r²SCAN+SOC run on Cs2ZrO3 in Cmcm, holes finished: maximum power factor divided by relaxation time at room temperature = 16 ×10¹⁰ W/(m K² s), maximum power factor divided by relaxation time at 600 K = 22 ×10¹⁰ W/(m K² s), maximum power factor divided by relaxation time at 900 K = 23 ×10¹⁰ W/(m K² s)
r2SCAN run on AgRhS4Sn in Imma, No. 74 finished: band center of the strongest IR absorption = 169 cm⁻¹, intensity of the strongest IR band = 172 km/mol, total infrared intensity = 1070 km/mol, highest polar longitudinal optical phonon frequency = 381 cm⁻¹
r²SCAN+SOC run on BGeLiO4 in I-4, No. 82, holes finished: thermopower S with 1e+18 carriers/cm³ at 600 K = 887 μV K⁻¹, thermopower S with 1e+19 carriers/cm³ at 600 K = 689 μV K⁻¹, thermopower S with 1e+20 carriers/cm³ at 600 K = 491 μV K⁻¹, thermopower S with 1e+21 carriers/cm³ at 600 K = 292 μV K⁻¹
r2SCAN run on Ba2S4Sn in Ama2, No. 40 finished: powder d_eff = 10.2 pm/V, largest nonlinear optical coefficient d with fundamental and second harmonic polarised in the same direction = 15.4 pm/V, Miller's delta = 0.200 pm/V